Simulation summary

* tetragonal α-cristobalite SiO$_2$(101) slab covered by 2.4 OSi(CH3)3 and 2.4 OH per nm², etch step (*O)Si(CH3)3 + HF(g) + H2O(g) → (*O)SiF(CH3)2 + CH4(g) + H2O(g) (HF replacing CH3, with H2O as the proton's relay), 1.63 nm² cell: HSE06-D3(BJ)//r2SCAN+rVV10 (remark: not checked against measurements) co-adsorption energy of both molecules before reaction (negative if bound) -1.35 eV, ΔE (separated reactants → separated products) -1.82 eV, ΔE from separated reactants to adsorbed products, prior to desorption -2.21 eV, E$_{des}$ of both gaseous products 0.40 eV